First-principles data

LaAg₂Al₂ [P4/nmm], (100) surface, d_slab = 6.6 Å / r²SCAN+D3(BJ)-ATM / density of states within about 0.2 eV of the Fermi level: 0.779 states/eV per atom
Ti2As [I4/mmm] / r²SCAN / density of states within about 0.2 eV of the Fermi level: 0.641 states/eV per atom
CsNa₂Bi [P3̄m1] / r²SCAN+SOC / density of states within about 0.2 eV of the Fermi level: 0.062 states/eV per atom
Hf₃Al₂ [P4₂/mnm], (100) surface, d_slab = 3.7 Å / HSE06 / density of states within about 0.2 eV of the Fermi level: 0.755 states/eV per atom
Cd₄SnSe₅ [I4/mmm], (100) surface, d_slab = 6.0 Å / PBEsol (remark: doubtful) / density of states within about 0.2 eV of the Fermi level: 0.343 states/eV per atom
Fe [R3̄m], (0001) surface, d_slab = 7.7 Å / r²SCAN / density of states within about 0.2 eV of the Fermi level: 1.077 states/eV per atom / spin polarisation near the Fermi level: -75.15 % / largest spin moment on one atom: 2.804 μB
Ta₃Nb₄Mn [P4/mmm] / HISS (remark: doubtful: the cells may be in different spin or electronic states, so their differences needn't come from the stated change) / density of states within about 0.2 eV of the Fermi level: 0.893 states/eV per atom
La₃Ru₂Cu₄ [C2/m] / r²SCAN / density of states within about 0.2 eV of the Fermi level: 0.598 states/eV per atom
V₅Al₃ [I4̄m2], (100) surface, d_slab = 3.7 Å / PBEsol / density of states within about 0.2 eV of the Fermi level: 1.106 states/eV per atom
Hf₂CuGe [P2₁/m], (010) surface, d_slab = 5.6 Å / r²SCAN / density of states within about 0.2 eV of the Fermi level: 0.809 states/eV per atom
Ti₂TaW₂Mo₄ [C2/m], (001) surface, d_slab = 13.4 Å / r²SCAN+SOC / density of states within about 0.2 eV of the Fermi level: 0.864 states/eV per atom
PdAg [P6̄m2], (112̄0) surface, d_slab = 8.4 Å / BLYP (remark: doubtful) / density of states within about 0.2 eV of the Fermi level: 0.750 states/eV per atom
ZrAuIn, thin (101̄0)-oriented layer, with a thickness of about 12 Å, orientation given in the ordered crystal's own axes / PBEsol / density of states within about 0.2 eV of the Fermi level: 0.824 states/eV per atom
CrB-type YGe [Cmcm] / rev-vdW-DF2 / density of states within about 0.2 eV of the Fermi level: 0.508 states/eV per atom / mean Fermi velocity: 4.650 10⁵ m/s
HfRuPtSi₂ [I4̄m2] / r²SCAN / density of states within about 0.2 eV of the Fermi level: 0.338 states/eV per atom
Ag₇Cu₃ [P4mm], (110) surface, d_slab = 8.0 Å / r²SCAN+SOC (remark: doubtful) / density of states within about 0.2 eV of the Fermi level: 0.247 states/eV per atom